First-principles data

Task: estimate the DD-PBE0 on HSE06 geometries result for a W substitutional on Hf neighboring the H interstitial (W(Hf)–H(i)) in monoclinic HfO2 (P2_1/c) (charge +1, spin 1, about C1 symmetry, nucleus: Hf with 7 O at 2.03 to 2.27 Å, 3.45 Å from the atom with the most spin) (remark: hardly checked against measurements for such a metal; the isotropic part lacks core polarization).
Answer: Hf-177 isotropic HFCC 5.74 MHz and dipolar ¹⁷⁷Hf hyperfine coupling constant T (A∥ = a_iso + 2T) 0.26 MHz